At the PET-MAD-S 1.6 (machine-learned potential) level, In4N3P in Cm (+1.6% (001) biaxial strain) shows a volume per atom of 18.1 Å3/atom.